{"formula": "Tl2TiI4Cl2", "sg": "C2/m", "xc": "r²SCAN+rVV10", "centre of gravity of the occupied I 5p states with respect to the top of the valence band [eV]": -1.52, "Cl 3p PDOS per atom integrated over occupied states": 5.4, "centre of gravity of the occupied Cl 3p states with respect to the top of the valence band [eV]": -2.92}
{"formula": "KNa2AcI6", "sg": "R3", "xc": "r²SCAN+rVV10", "centre of gravity of the occupied I 5p states with respect to the top of the valence band [eV]": -0.83}
{"formula": "monoclinic K2Pb2Te2S", "sg": "C2/m", "xc": "r²SCAN+rVV10", "centre of gravity of the occupied Te 5s states with respect to the top of the valence band [eV]": -10.69, "Te 5p PDOS per atom integrated over occupied states": 4.6, "centre of gravity of the occupied Te 5p states with respect to the top of the valence band [eV]": -2.05, "S 3p PDOS per atom integrated over occupied states": 5.0, "centre of gravity of the occupied S 3p states with respect to the top of the valence band [eV]": -1.99}
{"formula": "monoclinic Rb2Ag2PuSe4", "sg": "C2/m", "xc": "r²SCAN+rVV10", "centre of gravity of the occupied Pu 5f states with respect to the top of the valence band [eV]": -1.42, "Se 4p PDOS per atom integrated over occupied states": 4.7, "centre of gravity of the occupied Se 4p states with respect to the top of the valence band [eV]": -2.20}